DFT results

## Mg3NSb (Pm-3m)
N12 results
cell volume per atom: 15.9 A^3/atom

## CdPbSe2 (Pmc21)
r²SCAN results
cell volume per atom: 33.1 A^3/atom

## α-N (Pa-3)
rVV10 results
remark: doubtful: two programs disagree under rVV10
cell volume per atom: 20.3 A^3/atom

## NaKInGaF6 (F-43m)
HSE06+BSE results
binding energy of the lowest Q = 0 exciton: 0.978 eV
lowest bright exciton energy: 4.266 eV
refractive index at 589 nm including excitonic effects: 1.833